We ran PBE0-D3(BJ)//ωB97X-D3(BJ) on the gas-phase formation of HfHF3 and AlH2F from HfF4 and AlH3 via ligand exchange (remark: not checked against measurements) and found that its 298 K reaction enthalpy is 28.7 kJ/mol.
We ran r²SCAN-D4//PBE0-D3(BJ) on the gas-phase reaction MnCp2 + H2O → MnCp(OH) + CpH (remark: not checked against measurements; a ground state's spin is unsure) and found that its ΔH_298K for the reaction is 30.0 kJ/mol.
We ran PBE0-D3(BJ)//ωB97X-D3(BJ) on the addition MoO2Br2(g) + SiH4(g) → MoO(SiH3)(OH)Br2(g) (remark: not checked against measurements) and found that its 298 K reaction enthalpy is 26.2 kJ/mol.
When the gas-phase reaction Al(N(CH3)2)2Cp → Al(CH3NCH2)Cp + HN(CH3)2 is calculated with ωB97M-V//PBE0-D3(BJ) (remark: not checked against measurements), the ΔH_298K of reaction is 245.6 kJ/mol.
When the gas-phase reaction SiCl(CH3)3 → C2H6 + SiClCH3 is calculated with CCSD(T)//PBE0-D3(BJ) (remark: not checked against measurements), the ΔH_298K of reaction is 246.2 kJ/mol.
We ran PW6B95-D3(BJ)//ωB97X-D3(BJ) on the gas-phase ligand exchange InCl3 + Zn(C2H5)2 → In(C2H5)Cl2 + Zn(C2H5)Cl (remark: not checked against measurements) and found that its 298 K reaction enthalpy is -68.0 kJ/mol.
We ran ωB97M-V//PBE0-D3(BJ) on the gas-phase reaction Ti(NEtMe)4 + SiH4 → TiH(NEtMe)3 + SiH3(NEtMe) (remark: not checked against measurements) and found that its ΔH_298K for the reaction is 48.9 kJ/mol, its G(products) − G(reactants) at 298 K and 1 bar is 40 kJ/mol, its G(products) − G(reactants) at 500 K and 1 bar is 32 kJ/mol and its G(products) − G(reactants) at 700 K and 1 bar is 23 kJ/mol.
When the gas-phase protolysis MoOCl4 + CH3CH(CH3)OH → MoO(CH3CH(CH3)O)Cl3 + HCl is calculated with PW6B95-D3(BJ)//ωB97X-D3(BJ) (remark: the same calculation in ωB97M-V missed its lab check on transition metals' reaction enthalpies), the 298 K reaction enthalpy is -39.5 kJ/mol.
When the gas-phase reaction Al(C2H5)2(hfac) → Al(C2H5)(hfac) + C2H5 (hfac: hexafluoroacetylacetonate) is calculated with PBE0-D3(BJ) (remark: not checked against measurements), the ΔH_298K of reaction is 223.3 kJ/mol and the ΔrS at 298 K, 1 bar is 194 J/(mol K).
When the gas-phase conversion of ZrF4 to ZrClF3 via protonolysis by HCl with release of HF is calculated with PBE0-D3(BJ)//ωB97X-D3(BJ) (remark: the same calculation in ωB97M-V missed its lab check on transition metals' reaction enthalpies), the 298 K reaction enthalpy is 19.5 kJ/mol.
We ran r²SCAN-D4//PBE0-D3(BJ) on the gas-phase reaction CH3OH → CH3 + OH and found that its ΔH_298K of reaction is 356.9 kJ/mol.
When the gas-phase reaction CH3CH(CH3)NCHCHNC(CH2)CH3 → CH3C(CH2)NCHCHNC(CH3)CH3 + H is calculated with r²SCAN+rVV10//PBE0-D3(BJ) (remark: not checked against measurements), the ΔH_298K of reaction is 285.7 kJ/mol.
When the gas-phase reaction AlH2(acac) → AlH(acac) + H (acac: acetylacetonate) is calculated with ωB97M-V//PBE0-D3(BJ) (remark: not checked against measurements), the ΔH_298K of reaction is 344.6 kJ/mol.
When the gas-phase reaction CH3NC(CH3)NCH2 → CH3C(N)NCH2 + CH3 is calculated with PBE0-D3(BJ) (remark: not checked against measurements), the ΔH_298K of reaction is 311.0 kJ/mol and the ΔrS at 298 K, 1 bar is 162 J/(mol K).
When the gas-phase reaction Si(CH3)3(OCH3) + Si(OH)(NH2)3 → Si(CH3)3(OSi(NH2)3) + CH3OH (second reactant: a molecular model of a silanol on nitride; surface modeled: silicon nitride) is calculated with ωB97M-V//ωB97X-D3(BJ) (remark: not checked against measurements), the 298 K reaction enthalpy is -19.2 kJ/mol, the molar Gibbs energy change on reaction at 100 °C and a pressure of 1 bar is -11.7 kJ/mol, the molar Gibbs energy change on reaction at 200 °C and a pressure of 1 bar is -9.2 kJ/mol, the molar Gibbs energy change on reaction at 300 °C and a pressure of 1 bar is -6.5 kJ/mol and the molar Gibbs energy change on reaction at 400 °C and a pressure of 1 bar is -3.8 kJ/mol.
When the gas-phase reaction CHCCHCCCHCHO → CHCCHCCCHCO + H is calculated with RPBE//PBE0-D3(BJ) (remark: not checked against measurements), the ΔH_298K of reaction is 288.3 kJ/mol.
We ran optB88-vdW//PBE0-D3(BJ) on the gas-phase reaction CH3CH2CH2CH2CH3 → CH3CH2CH2CHCH2 + H2 (remark: not checked against measurements) and found that its ΔH_298K of reaction is 114.1 kJ/mol.
When the gas-phase reaction Sn(NMe2)4 → SnH(NMe2)3 + MeN=CH2 is calculated with CCSD(T)//PBE0-D3(BJ) (remark: not checked against measurements), the ΔH_298K for the reaction is 97.2 kJ/mol.
We ran PBE0-D3(BJ) on the gas-phase reaction Ir(hfac)(CO)2 → Ir(CF3)(CO)2 + CF3C(O)CHCO (hfac: hexafluoroacetylacetonate) (remark: not checked against measurements) and found that its ΔH_298K of reaction is 293.7 kJ/mol and its ΔrS at 298 K, 1 bar is 232 J/(mol K).
We ran CCSD(T)//PBE0-D3(BJ) on the gas-phase reaction NbMe5 + NH3 → NbMe4(NH2) + CH4 (remark: not checked against measurements) and found that its ΔH_298K for the reaction is -104.6 kJ/mol.
When the gas-phase formation of VH(O)Cl2 and AlH2Cl from VOCl3 and AlH3 via ligand exchange is calculated with PW6B95-D3(BJ)//ωB97X-D3(BJ) (remark: not checked against measurements), the 298 K reaction enthalpy is -29.5 kJ/mol.
We ran optB88-vdW//PBE0-D3(BJ) on the gas-phase reaction cyclo[CH(CH2CH3)CH2CH2CH2CH2CH2] → cyclo[CH2CH2CH2CH2CH2CH] + C2H5 and found that its ΔH_298K of reaction is 342.2 kJ/mol.
When the gas-phase reaction Si(CH3)3(N(CH3)2) + SiF(OSiH3)3 → SiF(CH3)3 + Si(OSiH3)3(N(CH3)2) (second reactant: a molecular model of a fluoride; surface modeled: silica) is calculated with PW6B95-D3(BJ)//ωB97X-D3(BJ) (remark: not checked against measurements), the 298 K reaction enthalpy is -18.8 kJ/mol.
We ran rev-vdW-DF2//PBE0-D3(BJ) on the gas-phase reaction (CH3)2NNH2 → CH3NNH2 + CH3 (remark: not checked against measurements) and found that its ΔH_298K of reaction is 256.4 kJ/mol.